Calculations on tetragonal WFe5Si4 (P4/mmm) with MACE-MPA-0 (machine-learned potential) yield a C44 of 136.0 GPa, a ν (Hill average) of 0.289, a longitudinal acoustic velocity (polycrystalline average) of 6.980 km/s, an aggregate shear-wave velocity V_S of 3.805 km/s and a θ_D from the mean sound velocity of 573.7 K.